First-principles data

amorphous-phase GeS2, reaction S-S + HCl → S-Cl + H-S of one molecule with one S-S bond, at one 2.06 Å bond picked as typical, with the attacked S bonded to 1 S and 1 Ge, and the leaving S to 1 S and 1 Ge at an angle of 95° to the bond, with the molecule beside it, before it reacts
functional: r2SCAN+rVV10
remark: a learned potential made the glass
S(attacked)–S(leaving) distance: 2.06 Å
S–Cl distance (attacked atom to the molecule's Cl): 3.65 Å
distance between the Cl of the molecule and the transferred H: 1.29 Å
distance between the leaving-group sulfur and the transferring hydrogen: 3.75 Å